Calculated properties

r2SCAN meta-GGA run on Hg3S2Cl2 (C2/m) finished: net magnetization = 0.0 μB/atom
r2SCAN meta-GGA run on Cr4ReB3 (I4/mcm, no. 140) finished: net magnetization = 0.0 μB/atom